Simulation summary

According to HISS, Hf4Nb4NiPd3 (space group I4mm) (remark: doubtful: it includes the strain energy of another functional's geometry) has a mixing energy relative to HfNbPd and HfNbNi in the P4/nmm structure of 9.529 meV atom⁻¹.